crystal & symmetry & case & theory & energy relative to the unstrained structure [meV per atom] & uniaxial stress (tension positive) [GPa] \\
\hline
ZrTi5N6 & C2/m & +2.4% uniaxial strain along [100], other dimensions held & GFN1-xTB (tight binding) & 6.781 & 8.486 \\